{"formula": "(10-11)-oriented trigonal Ti2V4W3 surface", "sg": "No. 164", "case": "10.2 Å film", "xc": "HSE06", "calculated bandgap [eV]": 0.00}
{"formula": "(110)-oriented tetragonal Fe2CoPt2Ni surface", "sg": "No. 99", "case": "7.5 Å film", "xc": "HSE06", "calculated bandgap [eV]": 0.00}
{"formula": "(11-20)-oriented rhombohedral Ti2CuAl4 surface", "sg": "No. 160", "case": "4.2 Å film", "xc": "HSE06", "calculated bandgap [eV]": 0.00}
{"formula": "Au2Ag3Zn6", "case": "(001) film, about 10 Å thick (on the ordered crystal's own axes), with Hg for the outermost Au", "xc": "HSE06", "calculated bandgap [eV]": 0.00}
{"formula": "Ga2GeO5", "sg": "Pnnm", "xc": "LDA", "calculated bandgap [eV]": 2.38}
{"formula": "monoclinic Pb4CdTeSSe3", "sg": "No. 6", "xc": "HSE06", "calculated bandgap [eV]": 0.89}
{"formula": "(110)-oriented orthorhombic LiHTe surface", "sg": "No. 26", "case": "7.4 Å film", "xc": "PBEsol+D3(BJ)", "calculated bandgap [eV]": 2.65}
{"formula": "monoclinic In2Sb4Se4Te5", "sg": "No. 8", "case": "free-standing 2D crystal, 1 layer", "xc": "HSEsol", "calculated bandgap [eV]": 0.72}
{"formula": "rhombohedral Pd3AuSb8", "sg": "No. 148", "xc": "HSE06", "calculated bandgap [eV]": 0.00}
{"formula": "orthorhombic Hf3Ir3Co3Al2In", "sg": "No. 44", "xc": "HISS", "calculated bandgap [eV]": 0.00}
{"formula": "orthorhombic BaAu2SnS4", "sg": "No. 23", "xc": "DD-RSH-CAM", "calculated bandgap [eV]": 2.34}
{"formula": "Sc3SnO", "sg": "P4/mbm", "xc": "PBEsol", "calculated bandgap [eV]": 0.00}
{"formula": "(110)-oriented tetragonal Ir3CuAl4 surface", "sg": "No. 123", "case": "6.3 Å film", "xc": "PBEsol", "calculated bandgap [eV]": 0.00}
{"formula": "(110)-oriented monoclinic Ti4AlSb surface", "sg": "No. 12", "case": "6.8 Å film", "xc": "HSE06", "calculated bandgap [eV]": 0.00}
{"formula": "Au6Ag5In", "sg": "Immm", "xc": "PBEsol", "calculated bandgap [eV]": 0.00}
{"formula": "AuCu3", "sg": "I4/mmm", "case": "(100) surface, 5.6 Å film", "xc": "HSE06", "calculated bandgap [eV]": 0.00, "observed": "bulk AuCu3 (phase not stated): band gap = 0 eV (metallic, no gap)"}
{"formula": "(001)-oriented tetragonal TiTaGe surface", "sg": "No. 139", "case": "21.2 Å film", "xc": "HSE06", "calculated bandgap [eV]": 0.00}
{"formula": "(100)-oriented tetragonal SrMgGaGe2 surface", "sg": "No. 119", "case": "6.5 Å film", "xc": "HSE06", "calculated bandgap [eV]": 0.00}
{"formula": "tetragonal Au3SnSb2", "sg": "No. 139", "xc": "HSE06", "calculated bandgap [eV]": 0.00}
{"formula": "AuCu2", "sg": "I4/mmm", "case": "(110) surface, 6.5 Å film", "xc": "HISS+SOC", "calculated bandgap [eV]": 0.00}
{"formula": "(001)-oriented tetragonal LaAu4 surface", "sg": "No. 139", "case": "4.8 Å film", "xc": "PBEsol", "calculated bandgap [eV]": 0.00}
{"formula": "(10-10)-oriented hexagonal La2Zn6Ge3 surface", "sg": "No. 189", "case": "19.7 Å film", "xc": "HSE06", "calculated bandgap [eV]": 0.00}
{"formula": "rhombohedral Zn2TaNb3N8", "sg": "No. 166", "xc": "PBEsol", "calculated bandgap [eV]": 0.00}
{"formula": "(010)-oriented monoclinic Zr2PtGe surface", "sg": "No. 11", "case": "5.9 Å film", "xc": "PBEsol", "calculated bandgap [eV]": 0.00}